{"formula": "Ag3ZrCl7", "sg": "Cm", "xc": "HSE06", "calculated least direct gap [eV]": 3.51, "calculated band gap with spin-orbit coupling [eV]": 3.47}
{"formula": "KLu3F10", "sg": "P63mc", "xc": "HSE06", "calculated least direct gap [eV]": 9.32, "calculated band gap with spin-orbit coupling [eV]": 9.24, "calculated least direct gap with spin-orbit coupling [eV]": 9.24}
{"formula": "Sr3Mn2O6", "sg": "I4/mmm", "xc": "HSE06", "calculated least direct gap [eV]": 2.62}
{"formula": "CaYbNBr", "sg": "R3m", "xc": "HSE06", "calculated least direct gap [eV]": 1.55, "calculated band gap with spin-orbit coupling [eV]": 0.97, "calculated least direct gap with spin-orbit coupling [eV]": 1.00}